Simulation summary

Formula, System, Method, Remark, Result
SiH3CH3 adsorbed on Si-terminated Mo3Si(110) precovered with 3.0 CO per nm², 1.35 nm² cell, optB88-vdW//rev-vdW-DF2, the same calculation in rev-vdW-DF2 missed its lab check on clean surfaces, binding energy to the surface (negative if bound) -1.28 eV; adsorption energy relative to that on the clean surface (positive = destabilized) 0.02 eV
Rh(acac)3 adsorbed on Al/Rh-terminated RhAl(110), acac: acetylacetonate, RPBE//rev-vdW-DF2, the same calculation in rev-vdW-DF2 missed its lab check, binding energy to the surface (negative if bound) 1.96 eV
CH₃* on Al₃Ta(110) (Al-terminated) with 17.9 Ta per nm² pre-adsorbed, slab cell with a surface area of 1.4 nm², rev-vdW-DF2, this method missed its lab check on clean surfaces, binding energy to the surface (negative if bound) -3.11 eV; adsorption energy relative to that on the clean surface (positive = destabilized) -0.98 eV
AlH(N(CH3)2)2 adsorbed on Al-terminated Ni2Al3(10-11), -, optB88-vdW//rev-vdW-DF2, the same calculation in rev-vdW-DF2 missed its lab check, "binding energy to the surface (negative if bound) -3.31 eV; formation energy (reference phases: Al(s), CH₄(g), NH₃(g), H₂(g)) 0.07 eV"
"trisilylamine adsorbed on hydroxylated bixbyite In2O3(111), with 3.4 bridging OH per nm²", "not dissociated, surface concentration 0.56E14 cm-2", RPBE-D3//r2SCAN+rVV10, "not checked against measurements; at best metastable, as a reacted form is lower in r2SCAN+rVV10; a bond of the surface opens", ΔE_ads (negative means binding) -0.62 eV
CH3 adsorbed on Al-terminated D023-ZrAl3(110), -, optB88-vdW//rev-vdW-DF2, the same calculation in rev-vdW-DF2 missed its lab check, binding energy to the surface (negative if bound) -2.19 eV; formation energy ΔEf with respect to gaseous CH₄ and H₂ 0.22 eV
W(NtBu)2(NMe2)2 adsorbed on a free monolayer of WS2, "not dissociated, surface concentration 0.72E14 cm-2", ωB97M-V//r2SCAN+rVV10, not checked against measurements, ΔE_ads (negative means binding) -1.03 eV
HBr on the bare GaSb(110) surface, "not dissociated, surface concentration 0.63E14 cm-2", ωB97M-V//r2SCAN+rVV10, "the same calculation in r2SCAN+rVV10 missed its lab check; at best metastable, as a reacted form is lower in r2SCAN+rVV10", ΔE_ads (negative means binding) -0.39 eV
Cl₂/hydroxylated wz-ZnO(0001) with a bridging OH coverage of 5.6 nm⁻², "not dissociated, surface concentration 0.92E14 cm-2", ωB97M-V//r2SCAN+rVV10, "not checked against measurements; partly dissociated, with a bond stretched by over 18%; the slab has an unscreened polarization field; at best metastable, as a reacted form is lower in r2SCAN+rVV10; a bond of the surface opens", ΔE_ads (negative means binding) -0.72 eV
SiMe3(NHSiMe3) adsorbed on bare In0.5Ga0.5As(110), "not dissociated, surface concentration 0.51E14 cm-2", r2SCAN+rVV10, this method missed its lab check; the alloy is an ordered stand-in, ΔE_ads (negative means binding) -0.92 eV
"CH₄* on CH₃-precovered Mo(321), 7.2 CH₃ nm⁻²", slab cell with a surface area of 1.11 nm², optB88-vdW//rev-vdW-DF2, the same calculation in rev-vdW-DF2 missed its lab check on clean surfaces; the search may have missed a lower arrangement of the layer, binding energy to the surface (negative if bound) -0.26 eV; adsorption energy relative to that on the clean surface (positive = destabilized) -0.02 eV
H₂O on Rh(100), -, RPBE//rev-vdW-DF2, the same calculation in rev-vdW-DF2 missed its lab check, binding energy to the surface (negative if bound) -0.12 eV